compound & symmetry & system & theory & result \\
\hline
Ru0.25Co0.75 & P63/mmc & random alloy & r2SCAN meta-GGA & mean sizes of spin moments in atomic spheres (Co) 1.90 μB; mean sizes of spin moments in atomic spheres (Ru) 0.40 μB \\
Si$_{1.875}$Fe$_{1.125}$N$_{4}$ & No. 176 & random mixed crystal & r2SCAN meta-GGA & mean sizes of spin moments in atomic spheres (Fe) 2.72 μB; mean sizes of spin moments in atomic spheres (N) 0.05 μB \\
Ba$_{2}$Ir$_{0.267}$Sn$_{0.733}$O$_{4}$ & No. 139 & random mixed crystal & r2SCAN meta-GGA & mean sizes of spin moments in atomic spheres (Ir) 0.46 μB \\
Ti3Si0.25As0.75 & P42/n & random alloy & r2SCAN meta-GGA & mean sizes of spin moments in atomic spheres (Ti) 0.22 μB \\
Sn$_{0.952}$W$_{0.048}$S$_{2}$ & No. 164 & random mixed crystal & r2SCAN+rVV10 & mean sizes of spin moments in atomic spheres (W) 0.94 μB \\
Ni0.75Fe0.25TiO3 & R-3 & random alloy & r2SCAN+U & mean sizes of spin moments in atomic spheres (Fe) 3.40 μB; mean sizes of spin moments in atomic spheres (Ni) 1.69 μB; mean sizes of spin moments in atomic spheres (O) 0.05 μB \\
FePd$_{0.5}$Ni$_{0.5}$ & No. 123 & random mixed crystal & r2SCAN meta-GGA & mean sizes of spin moments in atomic spheres (Fe) 3.10 μB; mean sizes of spin moments in atomic spheres (Ni) 0.83 μB; mean sizes of spin moments in atomic spheres (Pd) 0.35 μB \\
Y$_{2}$Mo$_{0.5}$Mn$_{1.5}$O$_{7}$ & No. 227 & random mixed crystal & r2SCAN+U & mean sizes of spin moments in atomic spheres (Mn) 2.98 μB; mean sizes of spin moments in atomic spheres (Mo) 0.55 μB \\
Ru$_{0.5}$Ir$_{0.5}$O$_{2}$ & No. 136 & random mixed crystal & r2SCAN meta-GGA & mean sizes of spin moments in atomic spheres (Ir) 0.13 μB; mean sizes of spin moments in atomic spheres (Ru) 0.54 μB \\
Ni0.25Ca0.75Nb2O6 & Pbcn & random alloy & r2SCAN+U & mean sizes of spin moments in atomic spheres (Ni) 1.72 μB \\
CoPdMnAl & No. 225 & random mixed crystal & r2SCAN meta-GGA & mean sizes of spin moments in atomic spheres (Co) 1.41 μB; mean sizes of spin moments in atomic spheres (Pd) 0.25 μB; mean sizes of spin moments in atomic spheres (Mn) 3.58 μB; mean sizes of spin moments in atomic spheres (Al) 0.07 μB \\
Ti$_{2.25}$Zr$_{0.75}$Si & No. 86 & random mixed crystal & r2SCAN meta-GGA & mean sizes of spin moments in atomic spheres (Ti) 0.39 μB; mean sizes of spin moments in atomic spheres (Zr) 0.10 μB \\